DFT results

formula; symmetry; method; remark; mixing energy relative to SrTiO3 and SrSnO3 in the I4/mcm structure [meV per atom]
Sr2TiSnO6; I4/m; HSE06; doubtful: the cell and its end members may not have kept one structure; 4.826